When HCOOH on O-precovered Mo(110) (6.2 O/nm²) (1.12 nm² cell) is calculated with rev-vdW-DF2 (remark: the layer rearranges into a higher form than its reference, and a lower one may exist), the minimum bond length from adsorbed-species oxygen to surface molybdenum is 2.11 Å, the minimum bond length from adsorbed-species carbon to surface molybdenum is 2.31 Å, the longest O-C bond length in the adsorbate is 1.45 Å, the carbon–hydrogen bond length in the adsorbate is 1.10 Å and the oxygen–hydrogen bond length in the adsorbate is 1.00 Å.